Calculated properties

* rutile CrO2 [P42/mnm, no. 136]: r2SCAN+U permittivity at 633 nm (ε1) 1.2, permittivity at 633 nm (ε2) 2.3
* Eu2Ge [Pnma]: r2SCAN permittivity at 633 nm (ε1) 11, permittivity at 633 nm (ε2) 15
* Mg4Rh5Ge [P4/mmm]: r2SCAN permittivity at 633 nm (ε1) -4.7, permittivity at 633 nm (ε2) 15
* GaCu11 [Cmmm, no. 65]: r2SCAN permittivity at 633 nm (ε1) -12, permittivity at 633 nm (ε2) 6.0
* Cr4CuGeS8 [F-43m, no. 216]: r2SCAN permittivity at 633 nm (ε1) 9.5, permittivity at 633 nm (ε2) 6.4
* AlZnRhNi [F-43m, no. 216]: r2SCAN permittivity at 633 nm (ε1) -3.0, permittivity at 633 nm (ε2) 15
* Bi2Pd3Se2 [I213, no. 199]: r2SCAN permittivity at 633 nm (ε1) 0.32, permittivity at 633 nm (ε2) 18
* rock-salt PrO: r2SCAN permittivity at 633 nm (ε1) -10, permittivity at 633 nm (ε2) 2.5
* Sn2AuPd6 [C2/m, no. 12]: r2SCAN permittivity at 633 nm (ε1) -8.1, permittivity at 633 nm (ε2) 12
* Ga2ZnAg2Mg4 [P-1, no. 2]: r2SCAN permittivity at 633 nm (ε1) -21, permittivity at 633 nm (ε2) 32
* Pt9Mg2Ge [P4/mmm, no. 123]: r2SCAN permittivity at 633 nm (ε1) 3.0, permittivity at 633 nm (ε2) 36
* Ir2RhHf4 [R-3m, no. 166]: r2SCAN permittivity at 633 nm (ε1) -0.25, permittivity at 633 nm (ε2) 17
* AlIn5Mg4 [P4/m, no. 83]: r2SCAN permittivity at 633 nm (ε1) -38, permittivity at 633 nm (ε2) 23
* CuTiHf [P4/mmm, no. 123]: r2SCAN permittivity at 633 nm (ε1) 0.32, permittivity at 633 nm (ε2) 30
* GaAg2Mg8 [Immm, no. 71]: r2SCAN permittivity at 633 nm (ε1) -22, permittivity at 633 nm (ε2) 32
* Hf2BiP [P63/mmc]: r2SCAN permittivity at 633 nm (ε1) 4.6, permittivity at 633 nm (ε2) 16